Calculated properties

We ran DFT (r2SCAN) on Zr4GaGe in P4/mcc and found that its real permittivity ε′ at 633 nm is 3.6 and its absorptive part ε_2 of the complex permittivity for 633 nm light is 17.
When La5RhAu2 in Pbam is calculated with DFT (r2SCAN), the spectral width of the hyperbolic regime is 0.00 eV and the average interband ε₂ between 800 and 2500 nm is 47.
When FrMnAs in P4/nmm is calculated with r2SCAN+rVV10, the energy offset ΔE to the next same-spin valence band is 0.00 eV.
We ran DFT (r2SCAN) on La2Co2In in Immm and found that its EFG V_zz (La) is 10.9 ×10²¹ V/m², its La quadrupolar asymmetry parameter η_Q is 0.95, its absolute value of eQV_zz/h at the lanthanum nucleus is 54.2 MHz, its frequency of the uppermost La NQR line is 10.5 MHz, its EFG V_zz (Co) is 2.26 ×10²¹ V/m² and its Co quadrupolar asymmetry parameter η_Q is 0.26.
We ran DFT (r2SCAN) on RbVO2(IO3)2 in P-1 and found that its density-of-states mass of conduction electrons is 7.6 m₀, its effective conduction band density of states (300 K) is 5.3e+20 cm^-3, its energy distance from the lowest conduction band to the next is 0.02 eV, its valence-band hole effective mass is 15 m₀, its hole density-of-states effective mass is 15 m₀ and its effective DOS N_v (T = 300 K) is 1.5e+21 cm^-3.
We ran DFT (r2SCAN) on V4ZnC2As in P-6m2 and found that its EFG V_zz (Zn) is -6.70 ×10²¹ V/m², its Zn quadrupolar asymmetry parameter η_Q is 0.00, its absolute value of eQV_zz/h at the zinc nucleus is 19.8 MHz, its frequency of the uppermost Zn NQR line is 5.93 MHz, its EFG V_zz (C) is 0.20 ×10²¹ V/m² and its C quadrupolar asymmetry parameter η_Q is 0.00.
When K4SmNp3O12 in P-1 is calculated with r2SCAN+U (remark: 4f levels left out), the energy above the hull (EAH) is 5 meV atom⁻¹, the density is 6.33 g/cm³ and the net magnetisation without the 4f contribution is 2 μB per formula unit.
We ran DFT (r2SCAN) on Ta6Cr5Al in Immm and found that its ω_p is 3.49 eV, its square root of the mean-square Fermi velocity is 2.99 ×10⁵ m/s, its resistivity–mean free path product (ρλ) is 12.9 ×10⁻¹⁶ Ω m², its lowest plasma frequency ω_p is 2.60 eV, its ω_p,max is 4.04 eV and its product of resistivity and electron mean free path along the most favourable axis is 9.96 ×10⁻¹⁶ Ω m².
When PdTi4Se8 in R-3m is calculated with hybrid DFT (HSE06), the calculated energy gap is 0.00 eV.
We ran DFT (r2SCAN) on Cs2TlTiOF5 in I4mm and found that its conduction-band effective mass parallel to the ab plane is 33 m₀.
When Sc3AgN in Pm-3m is calculated with DFT (r2SCAN), the magnetic moment at the Sc site is 0.14 μ_B, the magnetic moment at the Ag site is 0.08 μ_B and the magnetic moment at the N site is -0.04 μ_B.
We ran r2SCAN shifted to the HSE06 gap on MoTeO6 in R-3 and found that its threshold energy for direct absorption of 1 per micrometer is 3.38 eV, its calculated absorption onset energy minus bandgap is 0.51 eV, its threshold energy for direct absorption of 10 per micrometer is 3.49 eV, its direct absorption coefficient at 589 nm is 0.00 per μm and its maximum theoretical PV efficiency for a 0.5-micrometer-thick absorber (direct absorption only) is 1.5 %.
We ran DFT (r2SCAN) on Y4Fe4Co12B3C in P-6m2 and found that its ω_p is 2.07 eV, its square root of the mean-square Fermi velocity is 1.51 ×10⁵ m/s, its resistivity–mean free path product (ρλ) is 21.4 ×10⁻¹⁶ Ω m², its lowest plasma frequency ω_p is 2.04 eV, its ω_p,max is 2.13 eV and its product of resistivity and electron mean free path along the most favourable axis is 20.8 ×10⁻¹⁶ Ω m².
When Zn3Mn2Ta4O16 in P1 is calculated with r2SCAN+U, the calculated energy gap is 1.73 eV.
We ran DFT (r2SCAN) on strontium tungsten oxide in P21/c and found that its cell volume per atom is 15.7 Å³/atom.
We ran r2SCAN with spin–orbit coupling on RbNaCu2F8 in I-4 and found that its VB spin splitting is 0.00 meV and its conduction-band spin splitting is 1 meV.